{"formula": "FIn2La6N", "sg": "Fm-3m", "case": "germanium substituting for indium (Ge_In), 1 out of 8", "xc": "GGA-PBEsol", "density of states within about 0.4 eV of the Fermi level [states/eV per atom]": 0.740}